Computed values

Task: estimate the r2SCAN result for CaMg3Au2 [Pmc21].
Answer: distance between the nearest magnesium and gold atoms 2.68 Å and distance between the nearest calcium and gold atoms 3.02 Å

Q: What does r2SCAN+rVV10 give for ZrBr$_2$Cl$_2$ [P2/c, No. 13]?
A: The hull distance is 0.0 meV atom⁻¹, the E$_{coh}$ per atom is 4.19 eV/atom and the volumetric mass density is 3.55 g/cm³.

Q: What does r2SCAN give for Ba$_2$ZnTaO$_6$ [Fm$\bar{3}$m, No. 225]?
A: The bandgap calculated with spin–orbit coupling (SOC) is 0.00 eV.

Q: What does r2SCAN give for CsK2 [P63/mmc]?
A: The shear elastic modulus is 1.3 GPa, the Young modulus is 3.3 GPa, the transverse contraction ratio is 0.30, the volumetric mass density is 1.26 g/cm³, the bulk modulus is 2.7 GPa and the Ranganathan–Ostoja-Starzewski anisotropy index is 0.07.

Q: What does r2SCAN give for MgIrGa$_5$ [P4/mmm, No. 123]?
A: The Drude plasma energy ħΩ_p is 5.05 eV, the Fermi velocity v$_F$ (rms) is 7.92 ×10⁵ m/s, the ρλ is 16.8 ×10⁻¹⁶ Ω m², the minimum unscreened plasma frequency is 4.41 eV, the plasma frequency along the direction where it is highest is 5.34 eV and the resistivity–mean free path product along the best axis is 15.7 ×10⁻¹⁶ Ω m².

Task: estimate the r2SCAN result for La$_3$Pd$_5$ [P$\bar{6}$2m, No. 189].
Answer: cell volume per atom 22.5 Å^3/atom

Q: What does r2SCAN give for Ti$_5$Sn$_2$C$_3$ [R$\bar{3}$m, No. 166]?
A: The formation energy per atom is -0.85 eV/atom.

Q: What does r2SCAN give for Bi$_2$(SeO$_4$)(TeO$_3$)$_2$ [C2/c, No. 15]?
A: The energy separation between the two highest valence bands is 0.00 eV.

Task: estimate the r2SCAN result for Ca$_4$InAl [C2/c, No. 15].
Answer: bulk elastic modulus 27 GPa

Q: What does r2SCAN give for Sc$_2$Hf$_2$Sn$_2$N [I4/mmm, No. 139] (remark: metallic, and in good metals electrons carry most of the heat)?
A: The Pugh ratio (K/G) is 2.32, the longitudinal wave speed c$_L$ is 4.55 km s⁻¹, the sound velocity v$_T$ (shear mode) is 2.38 km s⁻¹, the v$_m$ is 2.66 km s⁻¹, the Debye temperature is 290 K and the minimum lattice contribution to the thermal conductivity is 0.69 W m⁻¹ K⁻¹.

Task: estimate the r2SCAN result for AgSbS$_2$ [Fdd2, No. 43].
Answer: EFG V$_{zz}$ (S) 8.61 ×10²¹ V/m², (V$_{xx}$ − V$_{yy}$)/V$_{zz}$ at the S site 0.68, abs(C$_Q$) for S 14.5 MHz and highest ν$_{NQR}$(S) 7.77 MHz

Q: What does HSE06 give for NaAsBr$_4$ [C2/c, No. 15]?
A: The calculated band-gap energy is 3.50 eV.